{"formula": "Ra3MnS5", "sg": "P63/m", "xc": "r²SCAN+rVV10", "magnetic moment [Bohr magnetons per atom]": 0.00}
{"formula": "Ce3Th2O10", "sg": "#166", "xc": "r2SCAN", "magnetic moment [Bohr magnetons per atom]": 0.00}
{"formula": "Ba9Sr11O20", "sg": "#166", "xc": "r2SCAN", "magnetic moment [Bohr magnetons per atom]": 0.00}
{"formula": "KNb(CN)3", "sg": "P-6m2", "xc": "r2SCAN", "magnetic moment [Bohr magnetons per atom]": 0.00}
{"formula": "CaC2", "sg": "#71", "xc": "r2SCAN", "magnetic moment [Bohr magnetons per atom]": 0.00}
{"formula": "KMnBr2Cl2", "sg": "#146", "xc": "PBE", "magnetic moment [Bohr magnetons per atom]": 0.00}
{"formula": "LaMoO4Cl", "sg": "#7", "xc": "r2SCAN", "magnetic moment [Bohr magnetons per atom]": 0.00}
{"formula": "RbICl2", "sg": "#205", "xc": "r2SCAN", "magnetic moment [Bohr magnetons per atom]": 0.00}
{"formula": "Eu2Nb2O7", "sg": "#227", "xc": "r2SCAN", "magnetic moment [Bohr magnetons per atom]": 1.27}
{"formula": "CsKPd", "sg": "#194", "xc": "r2SCAN", "magnetic moment [Bohr magnetons per atom]": 0.00}
{"formula": "RbPb2ClF4", "sg": "Amm2", "xc": "HSEsol", "magnetic moment [Bohr magnetons per atom]": 0.00}
{"formula": "EuNiCu", "sg": "#74", "xc": "r2SCAN", "magnetic moment [Bohr magnetons per atom]": 2.35}
{"formula": "CsVMnAs2", "sg": "Cccm", "xc": "r²SCAN+rVV10", "magnetic moment [Bohr magnetons per atom]": 0.00}
{"formula": "NaInF4", "sg": "P1", "xc": "r2SCAN", "magnetic moment [Bohr magnetons per atom]": 0.00}
{"formula": "CsTaB2O6", "sg": "#31", "xc": "r²SCAN+rVV10", "magnetic moment [Bohr magnetons per atom]": 0.00}
{"formula": "SrPbRu2O6", "sg": "#139", "xc": "r2SCAN", "magnetic moment [Bohr magnetons per atom]": 0.40}